crystal, case, functional, d(N–O) for the bond broken by the reaction [Å], Mayer bond order of the reaction's scissile N–O bond, r_Pt–O (bond formed during the reaction) [Å], Pt-O Mayer bond order (bond formed by the reaction)
entrance-channel complex of the gas-phase oxygen transfer Pt(CH3)2(CO) + N2O → PtO(CH3)2(CO) + N2, singlet, ωB97X-D3(BJ), 1.19, 1.52, 2.40, 0.11